DFT results

crystal; symmetry; case; theory; remark; result
Al2Ga3La3O14Sn; P321; n-type carriers; r2SCAN+SOC; -; "Seebeck coefficient S at T = 300 K and doping concentration 1e+18 cm⁻³ -394 μV/K; Seebeck coefficient S at T = 300 K and doping concentration 1e+19 cm⁻³ -204 μV/K; Seebeck coefficient S at T = 300 K and doping concentration 1e+20 cm⁻³ -64 μV/K"
Ge2OS6Sr2Zn; P-421m; holes; r2SCAN+SOC; -; "Seebeck coefficient S at T = 300 K and doping concentration 1e+18 cm⁻³ 695 μV/K; Seebeck coefficient S at T = 300 K and doping concentration 1e+19 cm⁻³ 497 μV/K; Seebeck coefficient S at T = 300 K and doping concentration 1e+20 cm⁻³ 300 μV/K; Seebeck coefficient S at T = 300 K and doping concentration 1e+21 cm⁻³ 119 μV/K"
BaLa2S5Zn; I4/mcm; n-type carriers; r2SCAN+SOC; -; "Seebeck coefficient S at T = 300 K and doping concentration 1e+18 cm⁻³ -426 μV/K; Seebeck coefficient S at T = 300 K and doping concentration 1e+19 cm⁻³ -234 μV/K; Seebeck coefficient S at T = 300 K and doping concentration 1e+20 cm⁻³ -84 μV/K; Seebeck coefficient S at T = 300 K and doping concentration 1e+21 cm⁻³ -24 μV/K"
NbRuSb half-Heusler; -; n-type carriers; r2SCAN+SOC; The undoped crystal's own electrons and holes change the coefficient by 10 μV/K or more up to 10¹⁸ per cm³ at 600 K and up to 10¹⁹ at 900 K, and the second set's often at heavier doping and lower temperature too. Those values hang on the gap, and on giving electrons and holes the same relaxation time. HSE06 gives these bands a gap of 1.00 eV; "Seebeck coefficient S at T = 300 K and doping concentration 1e+18 cm⁻³ -441 μV/K; Seebeck coefficient S at T = 300 K and doping concentration 1e+19 cm⁻³ -248 μV/K; Seebeck coefficient S at T = 300 K and doping concentration 1e+20 cm⁻³ -91 μV/K; Seebeck coefficient S at T = 300 K and doping concentration 1e+21 cm⁻³ -31 μV/K"
Ba3Y4O9; R32; holes; HSE06+SOC; The holes are so heavy that they may hop rather than move in bands, which the calculation assumes; "Seebeck coefficient S at T = 300 K and doping concentration 1e+18 cm⁻³ 709 μV/K; Seebeck coefficient S at T = 300 K and doping concentration 1e+19 cm⁻³ 512 μV/K; Seebeck coefficient S at T = 300 K and doping concentration 1e+20 cm⁻³ 322 μV/K; Seebeck coefficient S at T = 300 K and doping concentration 1e+21 cm⁻³ 159 μV/K"
cubic antiperovskite Ca3NP; -; holes; r2SCAN+SOC; -; "Seebeck coefficient S at T = 300 K and doping concentration 1e+18 cm⁻³ 462 μV/K; Seebeck coefficient S at T = 300 K and doping concentration 1e+19 cm⁻³ 271 μV/K; Seebeck coefficient S at T = 300 K and doping concentration 1e+20 cm⁻³ 110 μV/K; Seebeck coefficient S at T = 300 K and doping concentration 1e+21 cm⁻³ 31 μV/K"
BCa2N3Sr; P4/mmm; holes; HSE06+SOC; -; "Seebeck coefficient S at T = 300 K and doping concentration 1e+18 cm⁻³ 542 μV/K; Seebeck coefficient S at T = 300 K and doping concentration 1e+19 cm⁻³ 346 μV/K; Seebeck coefficient S at T = 300 K and doping concentration 1e+20 cm⁻³ 167 μV/K; Seebeck coefficient S at T = 300 K and doping concentration 1e+21 cm⁻³ 40 μV/K"
Al4La2O9; Pbam; holes; HSE06+SOC; The holes are so heavy that they may hop rather than move in bands, which the calculation assumes; "Seebeck coefficient S at T = 300 K and doping concentration 1e+18 cm⁻³ 762 μV/K; Seebeck coefficient S at T = 300 K and doping concentration 1e+19 cm⁻³ 563 μV/K; Seebeck coefficient S at T = 300 K and doping concentration 1e+20 cm⁻³ 366 μV/K; Seebeck coefficient S at T = 300 K and doping concentration 1e+21 cm⁻³ 174 μV/K"